formula & symmetry & case & method & remark & surface formation energy [J/m2] \\
\hline
C15 Laves phase BaPd2 & Fd-3m & (331) surface & r2SCAN+rVV10 & - & 1.17 \\
BaPtP & P-6m2 & (10-11) surface & r²SCAN & - & 0.65 \\
Pt3Ba & R-3m, no. 166 & (0001) face & r²SCAN & - & 0.96 \\
Ir2Si & Pnma & (013) surface & r²SCAN & - & 2.13 \\
Be4BaSi3 & P4/mmm, no. 123 & (101) face, same facet, different termination & r²SCAN & - & 0.91 \\
PdBaH & Cmcm, no. 63 & (111) face, same facet, different termination & r²SCAN & - & 0.83 \\
CsSi3P3 & P2/m & (001) surface & r2SCAN+rVV10 & - & 0.33 \\
CeN & Fm-3m & (100) surface & r2SCAN+rVV10 & - & 1.15 \\
Ga6Y2Ba & P6/mmm, no. 191 & (0001) face, same facet, different termination & PBE & - & 0.80 \\
MgGaCl3 & R-3 & (01-18) surface & r2SCAN+rVV10 & - & 0.20 \\
Hf5ScAs6Se12 & P31m, no. 157 & (0001) face & r²SCAN & - & 0.06 \\
ReTaO6 & R3, no. 146 & (0001) face & r2SCAN+rVV10 & may be polar & 1.28 \\
Ga2MgY2 & P4/mbm, no. 127 & (100) face & PBE & - & 1.20 \\
AuCa3N & Pm-3m, no. 221 & (100) face & PBE & - & 0.59 \\
KH4F5 & I4_1/a, no. 88 & (001) face & r2SCAN+rVV10 & - & 0.23 \\
rhodplumsite (Pb2Rh3S2) & - & (0001) face & PBE & - & 0.34 \\
Hg2Rh4Hf3 & I4/mmm, no. 139 & (001) face & r2SCAN+rVV10 & - & 0.82 \\
Os2LaSi2 & I4/mmm, no. 139 & (001) face, same facet, different termination & r²SCAN & - & 1.51 \\
Rh2Pt7Te8 & R-3m, no. 166 & (01-12) face & r2SCAN+rVV10 & - & 0.84 \\
Pd3KH & Pm-3m, no. 221 & (111) face & r2SCAN+rVV10 & - & 0.53 \\
Pt2TiH & I-4m2, no. 119 & (103) face & r²SCAN & - & 0.95 \\
KZnSb & P63/mmc & (11-20) surface & r2SCAN+rVV10 & - & 0.58 \\
Pt6Li3Cs & P-62m, no. 189 & (0001) face & PBE & - & 0.30 \\
rhombohedral aluminium trifluoride & - & (01-12) face, same facet, different termination & r2SCAN+rVV10 & may be polar & 2.88 \\